First-principles data

- Ba2GaAl (No. 160), neutral aluminum monovacancy (VAl), 28-atom cell, from the pure elements: r2SCAN defect formation energy 1.55 eV
- Na3AuIn2 (No. 227), neutral gold monovacancy (VAu), 24-atom cell, from the pure elements: mBEEF (remark: doubtful: it includes the strain energy of another functional's geometry) defect formation energy 1.76 eV
- HfTiV8Si6 (No. 5), neutral antisite hafnium on the vanadium sublattice (Hf_V), 32-atom cell, from the pure elements: PBEsol defect formation energy 0.25 eV
- Hg3Zn5S6Se2 (No. 156), neutral selenium monovacancy (VSe) (site 1 of 2), 48-atom cell, from the pure elements: vdW-DF3-opt2 (remark: doubtful: it includes the strain energy of another functional's geometry) defect formation energy 0.29 eV
- Li2InAlSe4 (No. 121), neutral lithium monovacancy (VLi), 40-atom cell, from the pure elements: HSE06 (remark: doubtful: it includes the strain energy of another functional's geometry) defect formation energy 3.72 eV
- HfZrTiPd2Ni2As4 (No. 6), neutral arsenic monovacancy (VAs) (7-fold site), 44-atom cell, from the pure elements: HSE06 (remark: doubtful: it includes the strain energy of another functional's geometry) defect formation energy 3.47 eV
- ScNi4Au (F-43m), neutral Au vacancy, 24-atom cell, from the pure elements: r2SCAN defect formation energy 2.26 eV
- Mg2ScCu9 (C2/m), neutral Cu vacancy (site 3 of 3), 36-atom cell, from the pure elements: HSE06 (remark: doubtful: it includes the strain energy of another functional's geometry) defect formation energy 0.85 eV
- AuAgCu2 (No. 47), neutral copper monovacancy (VCu), 32-atom cell, from the pure elements: r²SCAN+SOC (remark: doubtful: it includes the strain energy of another functional's geometry) defect formation energy 0.45 eV
- MnRuNiGa (No. 216), neutral antisite manganese on the gallium sublattice (MnGa), 32-atom cell, from the pure elements: MACE-MPA-0 (machine-learned potential) defect formation energy 1.06 eV
- In4Al3P6As (No. 1), neutral indium monovacancy (VIn) (site 1 of 4), 28-atom cell, from the pure elements: PET-OMAD-S (machine-learned potential) defect formation energy 3.98 eV
- Ta4NbVN6 (P-6), neutral V-on-Ta antisite (site 3 of 3), 36-atom cell, from the pure elements: r²SCAN+SOC (remark: doubtful: it includes the strain energy of another functional's geometry) defect formation energy 0.76 eV
- RbK2Bi (No. 225), neutral rubidium monovacancy (VRb), 32-atom cell, from the pure elements: PBEsol (remark: doubtful) defect formation energy 0.61 eV
- CsRbLa2O4 (No. 187), neutral oxygen monovacancy (VO) (site 1 of 2), 32-atom cell, from the pure elements: r2SCAN defect formation energy 6.74 eV
- BaSr5Mg4 (No. 123), neutral strontium interstitial (Sr_i), 40-atom cell, from the pure elements: MACE-MPA-0 (machine-learned potential) defect formation energy 1.91 eV
- ZrSb (Cmcm), neutral Sb vacancy (9-fold site), 36-atom cell, Sb-rich: PBEsol defect formation energy 3.24 eV
- Ni3Ag3Sn2 (No. 25), neutral tin monovacancy (VSn) (site 2 of 2), 32-atom cell, from the pure elements: PET-OMat-S (machine-learned potential) defect formation energy 1.65 eV
- ZrMo2Se4Te2, neutral tellurium monovacancy (VTe) (next to 1 Mo and 2 Zr) in a sheet, 27-atom cell, from the pure elements: MACE-MPA-0 (machine-learned potential) defect formation energy 1.56 eV
- TiNbO4 (No. 8), neutral niobium monovacancy (VNb) (site 2 of 3), 36-atom cell, from the pure elements: HSE06 (remark: doubtful: it includes the strain energy of another functional's geometry) defect formation energy 1.61 eV
- Al5NP4 (No. 82), neutral aluminum monovacancy (VAl) (next to 4 P), 30-atom cell, from the pure elements: LAK (remark: doubtful: it includes the strain energy of another functional's geometry) defect formation energy 5.15 eV
- Ti3Nb3Ir2 (No. 25), neutral iridium monovacancy (VIr) (site 1 of 2), 32-atom cell, from the pure elements: HSE06 (remark: doubtful: it includes the strain energy of another functional's geometry) defect formation energy 5.54 eV
- MgSc2Br6 (No. 12), neutral scandium interstitial (Sc_i), 27-atom cell, from the pure elements: HSE06+D3(BJ) (remark: doubtful: it includes the strain energy of another functional's geometry) defect formation energy 1.24 eV
- TaSn3S8 (No. 10), neutral copper interstitial (Cu_i), 24-atom cell, from the pure elements: LDA (remark: doubtful: it includes the strain energy of another functional's geometry) defect formation energy -0.34 eV
- NbPdCu4 (No. 216), neutral antisite copper on the palladium sublattice (CuPd), 24-atom cell, from the pure elements: HSE06 (remark: doubtful: it includes the strain energy of another functional's geometry) defect formation energy 1.42 eV